Computed values

Crystal; Symmetry; Theory; CIELAB lightness L*; CIELAB red-green coordinate a*; Colour coordinate b*; Chroma in the CIE L*a*b* colour space
Zn₅NbZr₆; Immm; r²SCAN; 79; 0.00; 0.00; 1
Sc2NiPtGa4; Amm2; r²SCAN; 77; 1; 3; 3
Ag₃Pd₄Te; I4/mmm; r²SCAN; 80; 0.00; 6; 6
Zn₃PdMg; P2₁/m; r²SCAN; 86; 3; 5; 6
PtNi₄Y₂Ge₃; P4̄m2; r²SCAN; 78; 1; 6; 6
Sc6MgPt5; Immm; r²SCAN; 72; 6; 16; 17
Zn₂IrSr; R3m; r²SCAN; 79; 2; -1; 2
AuPdSr₂P₂; P6̄m2; r²SCAN; 68; -8; -2; 8
Rh₄YB; P6/mmm; r²SCAN; 82; 2; -2; 3
IrNi₂Cr; P4/mmm; r²SCAN; 86; 1; -1; 1
Zn₂PtTi; F4̄3m; r²SCAN; 76; 3; 7; 8
Ga₄PtPd₃Ca₂; P4̄m2; r²SCAN; 88; -2; 11; 12
BaPtAsO6; P312; r²SCAN; 43; 9; 0.00; 9
Ir₃La₂Ge; R3̄m; r²SCAN; 78; 1; 2; 2
BaSrAu2Bi2; P-3m1; r2SCAN+rVV10; 79; -6; 4; 7
Co₃CaSi₂; P6/mmm; r²SCAN; 77; -1; 11; 11
In₃Pt₂NiMg₃; P6̄2m; r²SCAN; 85; 0.00; 9; 9
Au₂Mg₃; I4/mmm; r²SCAN; 92; -1; -2; 2
Ga₄Co; R3̄m; r²SCAN; 84; -1; -2; 2
ThOs2B2; Fddd; r²SCAN; 75; 4; 4; 6
In₃Ir₂Ca₂Ge; Cm; r²SCAN; 75; 4; 4; 6
AlZnV₄; P4/mmm; r²SCAN; 79; 1; -2; 2
InLa₃Ge₂; Immm; r²SCAN; 75; 0.00; -4; 4
Ga₂Cu₃Ca; Cmcm; r²SCAN; 83; 1; 10; 10